Ta4Co4AlGe3 [#215] | r2SCAN | calculated band gap: 0.0 eV
YZr3Pt4Sn3Sb [#215] | HSE06 | calculated band gap: 1.3 eV
LiCu2Sn [#225] | r2SCAN | calculated band gap: 0.0 eV
VOF [Pnma] | r2SCAN+U | calculated band gap: 1.0 eV
Li2Si13C13 [#156] | PBEsol | calculated band gap: 1.7 eV
Pd2GeAs [#31] | r2SCAN | calculated band gap: 0.0 eV
CaHf2O2N2 [#166] | HSE06 | calculated band gap: 3.0 eV
LiMnCu6 [Fm-3m] | r2SCAN | calculated band gap: 0.0 eV